Calculated properties

Q: What does HISS give for a vacant Si site near the boundary between Si3N4 and a Si(001) substrate (1.1 Å into the Si from interface 2, at a site bonded to 2 N + 2 Si) (remark: one site in one model; a metastable level in HSE06; includes a wider rearrangement of the stack; the same calculation in HSE06 missed its lab check)?
A: The E(0/-1) − EV, with EV of Si is 0.69 eV.

Q: What does optB88-vdW on rev-vdW-DF2 geometries give for an ordered monolayer of the thiol C11H24S (R-SH → RS* + ½ H2, R = undecyl) on adsorbate-free Au(111) surface (areal density 4.58 nm⁻², 1-molecule supercell) (remark: not checked against measurements; noisy by about 0.05 eV; without the herringbone reconstruction)?
A: The bare-substrate work function is 5.46 eV.